Computed values

Calculations on a (1 0 0)-oriented orthorhombic ZnHgMgS₃ surface (Imm2, orthorhombic) (7.9 Å thin film) with SCAN yield an ionization potential of 6.04 eV.

Calculations on a S-for-O substitution (next to 2 Ni and 1 Te) in monoclinic NiTeO₄ (P2₁/c, monoclinic) (1 in every 24 substituted) with PBEsol+DMFT yield a largest lasting moment of a d shell in the paramagnet of 1.871 μB and a largest instantaneous moment of a d shell of 1.910 μB.

Calculations on rhombohedral AlIn₄N₂As₃ (R3m, rhombohedral) with PBEsol yield an elastic constant C33 of 151.1 GPa, an elastic constant C44 of 23.82 GPa, a Poisson's ratio (Hill average) of 0.332, a Vickers hardness (empirical estimate) of 4.268 GPa, a longitudinal speed of sound in a polycrystal of 4.438 km/s and a transverse speed of sound in a polycrystal of 2.224 km/s.

With r2SCAN+SOC, we obtain for a neutral Mg-on-Sn antisite (5-fold site) in Sr2Mg4Sn3Bi (P-4m2) (30-atom cell, from the pure elements) (remark: doubtful: it includes the strain energy of another functional's geometry) a formation energy of 2.45 eV.